DFT results

β-Si3N4(0001) with 6.0 NH2 and 6.0 NH per nm², reaction N-SiH2(NEt2)* + NH2 → N-SiH2(NH2)* + NEt2 (ligand's substitution by a radical; following N-H* + SiH2(NEt2)2 → N-SiH2(NEt2)* + HNEt2; the grafted Si is bonded to one NH of the surface), 1.50 nm² cell by rev-vdW-DF2//r²SCAN+rVV10 (remark: not checked against measurements; the surface has already gained unpaired spins) -> adsorption energy before reaction (negative if bound) -0.63 eV
Br-terminated Ge(100)-(2×1) (one Br per dimer atom), etch step (*Ge)2(*GeBr)GeBr + Br2(g) → (*Ge)(*GeBr)GeBr2 + *GeBr (Br2 breaking the Ge-Ge back bond), A_cell = 1.28 nm² by RPBE//r²SCAN+rVV10 (remark: not checked against measurements) -> adsorption energy before reaction (negative if bound) 0.13 eV, reaction energy (from the separated reactants to the product) 1.04 eV